Computed values

1. Au [Fm-3m], Zr on Au's site: RPBE (remark: the same calculation in PBEsol missed its lab check) relaxation volume ΔV_rel 3.2 Å^3, dE_f/dε for biaxial strain in the (111) plane, tension positive -14 meV/%, dE_f/dε (uniaxial stress ∥ [100], tensile ε > 0) -2 meV/%
2. individual Hf atom on a free-standing 1H-MoSe₂ monolayer in which O occupies one Se site of the upper Se plane: RPBE on r2SCAN+rVV10 geometries (remark: not checked against measurements; the highest hop lies on one face, not in the crossing; leaving the opening costs more; at its deepest site the atom has taken the place of one Mo, which it pushed off; a lower state that displaces an atom of the sheet isn't counted) E_b for penetration through the sheet, from the most stable site 1.94 eV
3. orthorhombic Pmc2₁ MgZnO₂ with Ta at 1.3×10²¹ cm⁻³ on 6.25% of Mg sites, ordered alloy, periodic array of neutral dopants, at the undoped r2SCAN lattice, site symmetry 1, no spin-orbit coupling: r²SCAN (remark: not checked against measurements; another form is close in energy, and other methods may prefer it) penetration of the Fermi level into the rigid conduction band of the undoped host filled with as many electrons 1.096 eV, DOS(E_F) of the pristine host under equivalent rigid-band electron doping 2.3e+21 per eV per cm³
4. tantalum monoarsenide [No. 109], freestanding 2.93 nm thick membrane with (001) surface orientation, made, asymmetric slab of 20 atomic layers, Ta-terminated top surface, T = 300 K, transport along the lower-conductivity in-plane <100> direction: RPBE on rescaled r2SCAN geometries (remark: not checked against measurements) ballistic conductance per unit width for a Fermi level shift of -0.2 eV 11.3 G₀/nm, ballistic conductance per unit width for a Fermi level shift of -0.1 eV 9.65 G₀/nm, ballistic conductance per unit width for a Fermi level shift of +0.1 eV 4.81 G₀/nm, ballistic conductance per unit width for a Fermi level shift of +0.2 eV 4.53 G₀/nm
5. second transition state in the aqueous cleavage of the In-O bond of In(OH)2(H2O)-OZn(OH)(H2O)2 (a cluster model of an oxide of In, Ga, Zn or Sn, such as IGZO or ITO) by HCl, 3 further explicit waters, etchant at 1 mol/L, its parts already together, a path on which the metal first binds the new group; at this point: In-O breaks: ωB97M-V/SMD//B3LYP-D4 Wiberg bond index (WBI) for the In-O bond to the departing group 0.09, partial charge on the central In from IAO population analysis 1.42 e, IAO charge on the leaving O -1.05 e
6. TS of water-induced Zr–O bond cleavage in Zr(OH)₃–OZr(OH)₃, a ZrO₂ cluster model, in aqueous solution, 4 further explicit waters, in pure water, hydrolysis; at this point: Zr-O breaks: B3LYP-D4/C-PCM length of the Zr–O bond to the leaving group 2.762 Å, abs(ν_imag) 79 cm⁻¹
7. non-crystalline In-Zn oxide of metal composition In:Zn = 1:2, Zn atom (bonded to 5 O at 2.04 to 2.35 Å), undefected host, quenched structure no. 5: LAK on r2SCAN geometries (remark: such values missed their lab check; a learned potential made the glass) ⁶⁷Zn quadrupole coupling constant (C_Q) -16.6 MHz
8. gallium mononitride, complex of a magnesium substitutional on gallium and a beryllium substitutional on gallium (Mg_{Ga}–Be_{Ga}), total magnetic moment 0 μB for q = 0 and 1 μB for q = -1: HSE (remark: one charge is never the lowest (negative U); the spin is unsure; one vibration describes it poorly; from an extrapolated curve; such barriers missed their lab check, and real ones can be far lower) electron capture barrier E_b (classical, CCD, initial charge state q = 0) 0.06 eV, classical hole capture barrier at charge -1 from the configuration coordinate diagram 0.32 eV
9. V-doped 4H-SiC (P6₃mc, 1.3×10²¹ cm⁻³, 2.78% of Si sites substituted), r2SCAN cell dimensions of the dopant-free crystal, periodic neutral dopants, k site 4-fold coordinated by C, local point group m, spin-orbit effects excluded: r²SCAN (remark: not checked against measurements; another form is close in energy, and other methods may prefer it) calculated ⟨E⟩ − E_v of the minority-spin impurity band in the bandgap 2.48 eV, calculated offset from the valence band maximum to the lower edge of the minority-spin in-gap dopant band 2.36 eV, calculated top of the minority-spin in-gap impurity band relative to the VBM 2.56 eV, filling fraction of the minority-spin dopant-induced band in the bandgap 0.0 %, degree of localisation on V of the minority-spin impurity band in the gap 83 %, proportion of the impurity-induced minority-spin gap states on the vanadium atom's nearest neighbours 2 %
10. Ge(100)-(2×1), with one OH and one H on each dimer, and every OH on the same side of the row, band of the bend of OH bonded to Ge (2 modes per cell) at the reacting site after the step O-H* + MoO2Cl2 → O-MoO2Cl* + HCl, 1.3 nm² cell: r2SCAN+rVV10 (remark: not checked against measurements; the product may have lower forms) IR band intensity per simulation cell (electric field along the surface normal) 21 km/mol
11. bixbyite diindium trioxide, complex of a titanium substitutional on indium and a gallium substitutional on indium (Ti_{In}–Ga_{In}), charge +1, on the In site with 6 O at 2.13 to 2.23 Å, atom: Ga with 5 O at 1.97 to 2.06 Å, part of the defect: HSE06 ΔSCF on r2SCAN geometries (remark: such values missed their lab check, which had only other elements) Ga 2p core-level binding energy shift relative to substitutional Ga on the In site in charge state 0 0.55 eV
12. clean Al(111), gain peak (mostly the symmetric C-H stretch of CH3 bonded to Si) in the infrared difference spectrum (after less before, reacting groups only, field normal to the surface, 20 cm-1 line width) of the step SiMe3(NMe2) → SiMe3* + NMe2*, 1.1 nm² supercell: r2SCAN+rVV10 (remark: not checked against measurements; the product may have lower forms) IR intensity gain per cell, expressed as a single line of equal peak height 12 km/mol
13. wolfram [No. 229], substitutional Os (W site) at the mixed-character 1/2⟨111⟩ dislocation with 71° between line and Burgers vector, dislocation with b = 1/2⟨111⟩ lying along ⟨111⟩ in the (110) slip plane, defect–image distance 8.2 Å along the line: RPBE on PBEsol geometries (remark: the same calculation in r2SCAN missed its lab check) defect–dislocation binding energy, positive for attraction 0.95 eV
14. columbium [No. 229], Nb-site Cr impurity at the screw dislocation (b = 1/2⟨111⟩), slip vector 1/2⟨111⟩, line sense along ⟨111⟩, one defect per 8.5 Å of dislocation length: RPBE on PBEsol geometries (remark: the same calculation in r2SCAN missed its lab check in other metals; only the best place tried, as it's hardly bound or is repelled) defect–dislocation binding energy, positive for attraction 0.03 eV
15. Mo3Si [Pm-3n], Re migration by the vacancy mechanism, on Mo's site, paired with a vacancy of Mo: r²SCAN (remark: this method missed its lab check) activation energy of diffusion at a fixed vacancy concentration 2.95 eV
16. HfO₂(1̄11) (monoclinic, clean surface), C atom (in C12H10Co2O6; bonded to O and Co; one of 4 alike) of reacted dicobalt hexacarbonyl tert-butylacetylene (rearranged), θ = 0.76 nm⁻²: r2SCAN ΔSCF on r2SCAN+rVV10 geometries (remark: not checked against measurements; other products may be lower; less sure, as electrons probably drifted into a level that the hole pulls down) core-level C 1s binding-energy shift (relative to C bonded to O and Co in gaseous CCTBA, a mean over 6 such atoms) 0.08 eV, final-state (screening) part of the C 1s shift (relative to C bonded to O and Co in gaseous CCTBA, a mean over 6 such atoms) -0.91 eV